We ran r2SCAN+rVV10 on Co(0001) on LaAlO3(10−10) (rhombohedral perovskite structure) and found that its spacing is 1.54 Å. When Ta2AlC deposited on α-Ga2O3 (0001) is calculated with DFT-r2SCAN, the interface energy is -2.83 J/m². In experiments on the interface of AlSb with InAs, the conduction band offset is 1.3 eV (AlSb's edge is the higher) and the valence band offset is 0.13 eV (in size). We ran HSE06 with spin–orbit coupling on the interface of AlSb with InAs, coherently strained to (001)-oriented GaSb and found that its electron barrier from the first layer into the second is -1.388 eV, its hole barrier from the first layer into the second is 0.195 eV, its calculated first layer's gap is 1.456 eV and its calculated second layer's gap is 0.263 eV. When TiPt3 deposited on Si (111) is calculated with DFT-r2SCAN, the interface energy is 0.09 J/m². When Ti3W in contact with a-ZrO2 is calculated with DFT-r2SCAN (remark: a learned potential made the glass), the work function of the parted electrode is 3.560 eV and the unrelaxed work of separation is 4.236 J/m². We ran r2SCAN+rVV10 on Dy2O3 (110) with an Ag (100) overlayer and found that its shortest distance across is 2.38 Å and its interface dipole is 1.63 eV. We ran DFT-HSE06 on a ZnSnSb2 (110)/AgAlTe2 (110) junction, fit 3 (remark: this method missed its lab check) and found that its valence offset (film less substrate) is 0.85 eV and its conduction offset (film less substrate) is -0.75 eV. When the Ta (100)/Ba2HfS4 (001) interface is calculated with r2SCAN+rVV10 with HSE06 band edges (remark: this method failed a lab check: a barrier's change between two metals on one substrate), the electron barrier is -1.00 eV and the hole barrier is 2.62 eV.